Calculated properties

Co2 Si1 (100) surface (space group Pnma), 9.8 Å film; PBE; mean nearest-neighbor separation: 2.303 angstrom; geometric slab thickness excluding atomic radii: 8.905 angstrom; shortest interatomic distance: 2.244 angstrom
ordered Hf$_{0.5}$Ti$_{0.5}$Si$_{2}$ (space group P2$_{1}$/m), neutral antisite hafnium on the titanium sublattice (Hf$_{Ti}$), 24-atom cell; WC; N(E) within ~0.4 eV of E$_{F}$: 0.253 states/eV per atom
Fe1 H2 O2, freestanding sheet; HSE03; largest local magnetic moment (spin contribution): 3.700 μB
MgCdZnO3 (space group Cm), (010) surface, 5.0 Å film; HSE06@PBE; electron affinity χ: 3.83 eV
Cl2 O2 Pb1 Sn1 (space group Pc), freestanding sheet, 2 layers; optB88-vdW; calculated minimum direct band gap: 2.457 eV
C3 Si5 (space group Pm), silicon-site bismuth (Bi$_{Si}$) (site 4 of 5), 1 in 20; GFN1-xTB (tight binding); N(E) within ~0.4 eV of E$_{F}$: 0.214 states/eV per atom
Hg4Te3Se (space group P-43m), neutral Se-on-Te antisite, 32-atom cell; PBE0; calculated maximum bandgap in the neighbourhood of the Fermi energy: 0.972 eV; calculated E$_{LUMO}$ − E$_{HOMO}$: 0.972 eV
Cd2HgS2Se (space group P3m1), (11-20) surface, 6.4 Å film; HSE06@PBE; calculated band gap E$_{g}$: 2.11 eV
Sb3AsN4, sheet; HSE06 (remark: doubtful: it includes the strain energy of another functional's geometry); mixing energy relative to isostructural AsN and SbN sheets: 9.037 meV atom⁻¹
SiGe (space group Cm), neutral Ge vacancy (site 3 of 5), 30-atom cell, Si-rich; PBE (remark: doubtful: it includes the strain energy of another functional's geometry); formation enthalpy: 3.08 eV
AlB2-type VB$_{2}$ (11$\bar{2}$0) surface (space group P6/mmm), 7.5 Å film; MS2; WF: 5.16 eV; vs measured: VB2 (P6/mmm): work function 3.88 eV (probably effective work function, thermionic emission)
Hg1 Mg1 S6 Si2 (space group R3); PBEsol; calculated band gap E$_{g}$: 1.35 eV